According to LDA, FeCoNi (space group C2/m) (remark: doubtful) has a density of electronic states g(E) within roughly 0.2 eV on either side of the Fermi level of 1.605 states/eV per atom and a degree of spin polarisation around E_F of 4.11 %. At the PBEsol level, the NiAg3(111) surface (space group Pm-3m) (4.5 Å film) shows an E_vac − E_F of 4.85 eV. According to PET-MAD-S 1.6 (machine-learned potential), BaIn4 (space group I4/mmm) has an atomic volume of 30.1 Å³ per atom. According to PBE, the (100) surface of Sc5AlN6 (space group C2/m) (19.9 Å film) (remark: doubtful: so small a gap may close between the k-points) has a theoretical VBM–CBM gap of 0.03 eV.